Computed values

When a substitutional La impurity at the Al site in corundum (alumina) (defect charge of 0) is calculated with r2SCAN (remark: such values missed their lab check, which had only other elements), the initial-state Al 2p core-level shift (CLS) in binding energy vs. pristine bulk, mean over 3 atoms 3.0 Å from the defect centre is -0.01 eV and the initial-state Al 2p core-level shift ΔE_B with respect to the perfect crystal for the atom at 3.1 Å from the defect centre is -0.23 eV.
When a S–O defect pair (S_{N}–O_{N}) in wurtzite aluminum nitride (P63mc) (defect charge of 0) is calculated with r2SCAN (remark: such values missed their lab check, which had only other elements), the initial-state Al 2p core-level shift ΔE_B with respect to the perfect crystal for the atom at 1.7 Å from the defect centre is -0.30 eV, the initial-state Al 2p core-level binding energy shift relative to the defect-free crystal for an atom 2.5 Å from the defect center (4th highest value among 4 inequivalent site types at that distance) is 0.04 eV, the initial-state chemical shift of the aluminum 2p binding energy, referenced to the perfect host, for the atom with the 3rd highest value among 4 distinct kinds located 2.5 Å from the centre of the defect is 0.20 eV, the Al 2p BE(defective) − BE(pristine), initial state only, single atom, 2nd highest value of 4 kinds of site at 2.5 Å from the defect centre is 0.29 eV, the initial-state Al 2p BE shift vs. pristine bulk (one atom at 2.5 Å from the defect center, highest-valued of 4 distinct environments there) is 0.35 eV and the initial-state Al 2p core-level shift ΔE_B with respect to the perfect crystal for the atom at 3.1 Å from the defect centre is 0.14 eV.